cubic PaCoBa₂O₆ (Fm3̄m) | r²SCAN+U | average QTAIM atomic volume of Ba 21.6 Å³ | average QTAIM atomic volume of Co 7.5 Å³ | average QTAIM atomic volume of Pa 14.7 Å³ | average QTAIM atomic volume of O 12.5 Å³
tetragonal Ni₁₂MnSb₃ (P4/mmm) | DFT-r2SCAN | 3d-projected local density of states at the Fermi level per eV per manganese atom 0.12 | 3d-projected local density of states at the Fermi level per eV per nickel atom 0.64 | 5s-projected local density of states at the Fermi level per eV per antimony atom 0.019 | 5p-projected local density of states at the Fermi level per eV per antimony atom 0.37